Computed values

* a Si vacancy near the interface of SiO2 on 4H-SiC(11-20), 6.8 Å into the 4H-SiC from interface 2, at a site bonded to 4 C: HSE06 hybrid DFT (remark: one site in one model; one charge is only metastable; this method missed its lab check) ε(-3/-4) − E_VBM, 4H-SiC 3.23 eV, thermodynamic charge-transition level ε(-3/-4) below the conduction-band minimum of 4H-SiC -0.10 eV, (-3/-4) charge transition level above the a-SiO₂ VBM 5.37 eV, EC − Et (-3/-4, a-SiO₂) 2.11 eV